Computed values

Formula, Case, Theory, Relaxation of the top interlayer spacing (negative if it contracts) [%]
"clean, flat bcc Mo(110) surface", 1×1 surface unit cell, r2SCAN, -4.9